First-principles data

| compound | case | method | ideal tensile strength [GPa] | tensile strain at the peak stress [%] |
|---|---|---|---|---|
| full-Heusler LiIrGa$_{2}$ | along: 1 1 1 | DFT (r2SCAN) | 11.7 | 12 |